DFT results

Within rev-vdW-DF2, adsorbed layer of F atoms on Rh(211) (1.07 nm² cell) (remark: the surface itself rearranges; may be far too high, as forms that rebuild the surface were set aside) is found to have a work function of the adsorbate-covered surface at 22.5 per nm² of 8.67 eV and an adsorbate Bader charge, averaged over the adlayer, at 22.5 adsorbates/nm² of -0.50 e.
Within rev-vdW-DF2, Al(CH3)/IrAl(110), Al/Ir-terminated surface (1.02 nm² cell) is found to have a work function of the adsorbate-covered surface at 1.0 per nm² of 4.87 eV, an adsorbate Bader charge, averaged over the adlayer, at 1.0 adsorbates/nm² of 1.24 e, a work function of the adsorbate-covered surface at 2.9 per nm² of 4.42 eV, an adsorbate Bader charge, averaged over the adlayer, at 2.9 adsorbates/nm² of 1.23 e, a work function of the adsorbate-covered surface at 3.9 per nm² of 4.35 eV and an adsorbate Bader charge, averaged over the adlayer, at 3.9 adsorbates/nm² of 1.21 e.
CH3C/Ti5Si3(0001), Si/Ti-terminated surface (1.44 nm² cell) was studied in rev-vdW-DF2, where its work function of the adsorbate-covered surface at 4.2 per nm² equals 3.51 eV and its adsorbate Bader charge, averaged over the adlayer, at 4.2 adsorbates/nm² equals -1.51 e.
Within RPBE on rescaled r2SCAN geometries, an unsupported (111) film with a thickness of 1.07 nm, made of cubic NiAl (nickel monoaluminide) (#221) (13 atomic layers, both faces Al-terminated, with 7.1 N atoms/nm² adsorbed in an ordered layer on the top face) (remark: this method missed its lab check on elements' work functions) is found to have an average work function of the top and bottom surfaces of 4.30 eV.
Within rev-vdW-DF2, a layer of SiCl adsorbed on the silicon-terminated (021) face of ZrSi2 (indexed with c < a < b) (0.92 nm² cell) is found to have a work function of the adsorbate-covered surface at 5.5 per nm² of 5.54 eV, an adsorbate Bader charge, averaged over the adlayer, at 5.5 adsorbates/nm² of -0.17 e, a work function of the adsorbate-covered surface at 6.6 per nm² of 5.43 eV, an adsorbate Bader charge, averaged over the adlayer, at 6.6 adsorbates/nm² of -0.13 e, a work function of the adsorbate-covered surface at 7.6 per nm² of 5.36 eV and an adsorbate Bader charge, averaged over the adlayer, at 7.6 adsorbates/nm² of -0.18 e.
pseudomorphic Hf/ML-WSe2, where ML denotes a single layer of WSe2 (3 monolayers) was studied in r2SCAN+rVV10, where its work function, φ equals 4.29 eV, its shortest adlayer–Se(substrate) interatomic distance, first adlayer equals 2.75 angstrom, its absolute value of the Hirshfeld-projected spin moment per atom, top layer equals 0.82 μB and its d-band center of the top layer relative to the Fermi level equals 1.72 eV.
Within RPBE//r2SCAN+rVV10, initially bare Cu(100), after adsorbing 15.8 Cl per nm² (1.01 nm² cell) (remark: a rebuilt layer, which a real surface needn't reach; r2SCAN+rVV10 missed its lab check on level shifts) is found to have an E_vac − EF of 5.50 eV and a change in surface work function compared with the surface before modification of 1.15 eV.
the CO adlayer on the Mo/Si-terminated (110) surface of tetragonal MoSi2 (1.25 nm² cell) was studied in rev-vdW-DF2, where its work function of the adsorbate-covered surface at 0.8 per nm² equals 4.74 eV, its adsorbate Bader charge, averaged over the adlayer, at 0.8 adsorbates/nm² equals -0.36 e, its work function of the adsorbate-covered surface at 2.4 per nm² equals 5.21 eV, its adsorbate Bader charge, averaged over the adlayer, at 2.4 adsorbates/nm² equals -0.34 e, its work function of the adsorbate-covered surface at 5.6 per nm² equals 5.86 eV and its adsorbate Bader charge, averaged over the adlayer, at 5.6 adsorbates/nm² equals -0.32 e.
Within rev-vdW-DF2, an atomic Br overlayer on the Al-terminated γ-TiAl(110) surface (1.37 nm² cell) (remark: the surface itself rearranges) is found to have a work function of the adsorbate-covered surface at 4.4 per nm² of 4.96 eV, an adsorbate Bader charge, averaged over the adlayer, at 4.4 adsorbates/nm² of -0.78 e, a work function of the adsorbate-covered surface at 5.8 per nm² of 5.15 eV, an adsorbate Bader charge, averaged over the adlayer, at 5.8 adsorbates/nm² of -0.76 e, a work function of the adsorbate-covered surface at 7.3 per nm² of 5.24 eV and an adsorbate Bader charge, averaged over the adlayer, at 7.3 adsorbates/nm² of -0.75 e.
An isolated [100] nanowire with a diameter of 0.95 nm, made of orthorhombic IrSi (iridium monosilicide) (#62) (28 atoms per repeat, as Ir14Si14) was studied in DFT-r2SCAN (remark: this method missed its lab check on elements' work functions), where its electron work function equals 4.99 eV.
initially bare Al(110), after adsorbing 13.3 F per nm² (0.90 nm² cell) was studied in RPBE//r2SCAN+rVV10 (remark: a rebuilt layer, which a real surface needn't reach; r2SCAN+rVV10 missed its lab check on level shifts), where its E_vac − EF equals 4.80 eV and its change in surface work function compared with the surface before modification equals 0.77 eV.
Within rev-vdW-DF2, an adlayer of atomic Rh on Al/Rh-terminated RhAl(110) (1.01 nm² cell) (remark: lies above a mixture of thinner and denser layers in rev-vdW-DF2) is found to have a work function of the adsorbate-covered surface at 4.0 per nm² of 4.67 eV, an adsorbate Bader charge, averaged over the adlayer, at 4.0 adsorbates/nm² of -0.81 e, a work function of the adsorbate-covered surface at 5.9 per nm² of 4.83 eV, an adsorbate Bader charge, averaged over the adlayer, at 5.9 adsorbates/nm² of -0.58 e, a work function of the adsorbate-covered surface at 7.9 per nm² of 5.05 eV and an adsorbate Bader charge, averaged over the adlayer, at 7.9 adsorbates/nm² of -0.47 e.
Within rev-vdW-DF2, an adlayer of NH3 on Ir(211) (1.09 nm² cell) is found to have a work function of the adsorbate-covered surface at 7.3 per nm² of 2.23 eV and an adsorbate Bader charge, averaged over the adlayer, at 7.3 adsorbates/nm² of 0.04 e.
Mo(321) slab with a CO adsorbate layer (1.11 nm² cell) was studied in rev-vdW-DF2, where its work function of the adsorbate-covered surface at 9.0 per nm² equals 5.98 eV, its adsorbate Bader charge, averaged over the adlayer, at 9.0 adsorbates/nm² equals -0.80 e, its work function of the adsorbate-covered surface at 10.8 per nm² equals 6.22 eV, its adsorbate Bader charge, averaged over the adlayer, at 10.8 adsorbates/nm² equals -0.70 e, its work function of the adsorbate-covered surface at 14.4 per nm² equals 6.52 eV and its adsorbate Bader charge, averaged over the adlayer, at 14.4 adsorbates/nm² equals -0.54 e.
Within PBEsol on rescaled r2SCAN geometries, a free-standing 4.97 nm thick (111) film of NiSi2 (Fm-3m) (48 atomic layers, both faces Si-terminated and cut 0.78 Å above the next Ni layer) (remark: this method missed its lab check on elements' work functions) is found to have an electron work function of 4.59 eV.
a C6H5C2H5 adlayer on Ru(10-15) (1.35 nm² cell, PhEt: ethylbenzene) was studied in rev-vdW-DF2, where its work function of the adsorbate-covered surface at 3.0 per nm² equals 3.31 eV and its adsorbate Bader charge, averaged over the adlayer, at 3.0 adsorbates/nm² equals -0.49 e.
SiH3 adsorbed on Ni-terminated δ-Ni2Si(100) (axes b < a < c) (1.05 nm² cell) was studied in rev-vdW-DF2, where its work function of the adsorbate-covered surface at 3.8 per nm² equals 4.79 eV, its adsorbate Bader charge, averaged over the adlayer, at 3.8 adsorbates/nm² equals 0.13 e, its work function of the adsorbate-covered surface at 4.8 per nm² equals 4.80 eV, its adsorbate Bader charge, averaged over the adlayer, at 4.8 adsorbates/nm² equals 0.10 e, its work function of the adsorbate-covered surface at 5.7 per nm² equals 4.71 eV and its adsorbate Bader charge, averaged over the adlayer, at 5.7 adsorbates/nm² equals 0.10 e.
an adlayer of Me-amd on Si-terminated CoSi2(111) (1.49 nm² cell, Me-amd: N,N'-dimethylacetamidinate) was studied in rev-vdW-DF2 (remark: the surface itself rearranges; the thin slab's top layer has slid), where its work function of the adsorbate-covered surface at 4.0 per nm² equals 1.71 eV and its adsorbate Bader charge, averaged over the adlayer, at 4.0 adsorbates/nm² equals -0.96 e.
a lone Sb atom on a free-standing graphene sheet with a 555777-type double vacancy (where it lands, in a periodic sheet of 70 atoms) was studied in r2SCAN+rVV10, where its WF, atom side equals 4.53 eV.
Within RPBE on rescaled r2SCAN geometries, an unsupported (010) film with a thickness of 0.62 nm, made of orthorhombic TiSi2 (titanium disilicide) (#70) (with a the shortest axis and c the longest, 9 atomic layers, both faces Si-terminated and cut 0.72 Å above the next Ti layer) (remark: this method missed its lab check on elements' work functions) is found to have an electron work function of 4.41 eV.
an adlayer of CH3O on Ni/Si-terminated NiSi(010) (axes b < a < c) (1.16 nm² cell) was studied in rev-vdW-DF2 (remark: the surface itself rearranges; at best metastable in rev-vdW-DF2; may be far too high, as forms that rebuild the surface were set aside), where its work function of the adsorbate-covered surface at 11.3 per nm² equals 2.84 eV, its adsorbate Bader charge, averaged over the adlayer, at 11.3 adsorbates/nm² equals -0.80 e, its work function of the adsorbate-covered surface at 12.1 per nm² equals 2.73 eV and its adsorbate Bader charge, averaged over the adlayer, at 12.1 adsorbates/nm² equals -0.82 e.
Within DFT-r2SCAN, an unsupported (111) film with a thickness of 1.18 nm, made of cubic Al3Sc (scandium trialuminide) (#221) (5 atomic layers, with 3.5 F atoms/nm² adsorbed in an ordered layer on the top face) (remark: this method missed its lab check on elements' work functions) is found to have an average work function of the top and bottom surfaces of 4.34 eV.
Fe lattice-matched in-plane to an Au(111) substrate (3 monolayers) was studied in r2SCAN+rVV10, where its work function, φ equals 4.13 eV, its shortest adlayer–Au(substrate) interatomic distance, first adlayer equals 2.68 angstrom, its Bader charge q per atom, first atomic layer equals 0.35 e, its absolute value of the Hirshfeld-projected spin moment per atom, top layer equals 3.16 μB and its d-band center of the top layer relative to the Fermi level equals -1.27 eV.
an adlayer of NH3 on Si-terminated TiSi(210) (axes b < c < a) (0.97 nm² cell) was studied in rev-vdW-DF2, where its work function of the adsorbate-covered surface at 4.1 per nm² equals 2.22 eV, its adsorbate Bader charge, averaged over the adlayer, at 4.1 adsorbates/nm² equals -0.02 e, its work function of the adsorbate-covered surface at 5.1 per nm² equals 2.15 eV, its adsorbate Bader charge, averaged over the adlayer, at 5.1 adsorbates/nm² equals -0.05 e, its work function of the adsorbate-covered surface at 6.2 per nm² equals 2.13 eV and its adsorbate Bader charge, averaged over the adlayer, at 6.2 adsorbates/nm² equals -0.07 e.